the reaction Ni(iPr-dad)2(g) + 3/4 [AlH(CH3)2]2(g) → NiAl(s) + 1/2 Al(CH3)3(g) + 4 CH3CH(CH3)NCH2(g) + 1/2 CH3CCH(g), iPr-dad: 1,4-diisopropyl-1,4-diazabutadiene by RPBE//rev-vdW-DF2 (remark: this method missed its lab check, putting depositions too far uphill) -> E_elec(products) − E_elec(reactants) 0.04 eV, free energy change of the reaction at 200 °C, 1 bar of each gas -2.88 eV, free energy change of the reaction at 300 °C, 1 bar of each gas -3.46 eV, free energy change of the reaction at 400 °C, 1 bar of each gas -4.03 eV
the reaction Mo(C6H6)2(g) + 2/3 Si3H8(g) → MoSi2(s) + C6H6(g) + 3 C2H2(g) + 8/3 H2(g) by optB88-vdW//rev-vdW-DF2 (remark: this method missed its lab check, putting depositions too far uphill) -> E_elec(products) − E_elec(reactants) 3.93 eV, free energy change of the reaction at 200 °C, 1 bar of each gas 0.22 eV, free energy change of the reaction at 300 °C, 1 bar of each gas -0.47 eV, free energy change of the reaction at 400 °C, 1 bar of each gas -1.17 eV